Computed values

RbNaPb2As2 in P3m1
functional: MACE-MPA-0 (machine-learned potential)
Hill-averaged shear modulus G_H: 9.94 GPa
aggregate Young's modulus Y (VRH): 25.86 GPa
C11: 35.72 GPa
C12: 14.35 GPa
C13: 16.09 GPa
C33: 31.23 GPa

YSc2Al in P4mm
functional: GGA-PBEsol
C13: 55.57 GPa
C33: 74.66 GPa
C44: 58.01 GPa
isotropic Poisson ratio (VRH): 0.276
polycrystalline P-wave velocity: 5.284 km/s
polycrystalline transverse sound velocity: 2.941 km/s

IrMoTaTi, (110) slab, thickness ≈ 9 Å, Ni substituted for the outermost Ir
functional: GGA-PBEsol
N(E) within ~0.2 eV of E_F: 0.744 states/eV per atom

Sn4AuPt2 in R-3m, In-for-Sn substitution (6-fold site), 1 out of 16
functional: r²SCAN
N(E) within ~0.4 eV of E_F: 0.324 states/eV per atom

cubic zinc(II) selenide, Sc-for-Zn substitution, 1 out of 16
functional: r²SCAN
a: 5.702 Å
avg. dopant–NN distance (4 neighbors): 2.616 Å
volumetric strain based on volume per atom: 1.961 %

Pd5Mo(0 1 0) in Cmmm, t_film = 11.6 Å
functional: PET-MAD-S 1.6 (machine-learned potential)
specific surface energy: 1.48 J m⁻²

Mg6Se2STe3 in P31m
functional: GGA-PBEsol
one-third of the trace of the high-frequency dielectric tensor: 5.188
n_∞ (orientational average): 2.278

Ti4Ru5Ge in P4/mmm
functional: r²SCAN
formation energy from the elements: -0.75 eV/atom